At the PBE level, NbWO4 in Cmmm (remark: without LO-TO splitting) shows a highest zone-center phonon frequency of 657 cm⁻¹. At the r2SCAN level, the Al_Ge defect in pyrochlore yttrium pyrogermanate (1 in 8) shows a calculated widest gap near the Fermi level of 3.913 eV and a calculated gap between filled and empty levels of 0.000 eV. According to r2SCAN, the (001) surface of Pd in Fm-3m (13.7 Å film) has a surface energy of 1.74 J/m². In the lab, Pd (fcc, Fm-3m) shows a mean surface energy of 2.1 J/m². According to r2SCAN, the Zr_La defect in La (lanthanum) in I4/mmm, tetragonal (1 in 36) has a substitution energy of 0.51 eV. According to MS2, a (001) thin film of ordered Ga0.2Al0.8 (about 12 Å thick ({311} on the underlying cubic axes), with Tl for the outermost Al) has a calculated band gap of 0.00 eV. According to PBE, Cd2SSe in P3m1 has a shear modulus (Hill average) of 15.81 GPa, a Young's modulus (Hill average) of 42.79 GPa, an elastic constant C11 of 70.79 GPa, an elastic constant C12 of 40.12 GPa, an elastic constant C13 of 33.65 GPa and an elastic constant C33 of 79.79 GPa. According to PBEsol, ordered HgSe0.5S0.5 in P-4m2, tetragonal has a density of 7.809 g/cm³, a mean distance to the nearest neighbour of 2.584 Å, a mean distance from S to its 4 nearest neighbours of 2.563 Å and a mean distance from Se to its 4 nearest neighbours of 2.650 Å. According to PBEsol, the (010) surface of Sn2Sb2Te5 in Cm (6.2 Å film) has an ionization potential of 4.35 eV. According to LDA, an ordered Hg0.4Zn0.6S0.8Se0.2(0 1 0) slab in Imm2, orthorhombic (7.9 Å film) has an ionization potential of 5.38 eV. At the LDA level, Nb2S5 in Pmmn, orthorhombic shows a volume of 24.4 Å³ per atom. According to PBEsol, the (001) surface of Cr3S4 in C2/m (5.2 Å film) (remark: not the ground state) has a net magnetic moment of 0.21 μB per atom. At the PBE+rVV10L level, a Li2AuGa(1 1 0) slab in F-43m, cubic (8.7 Å film) shows a density of states within about 0.2 eV of the Fermi level of 0.264 states/eV per atom.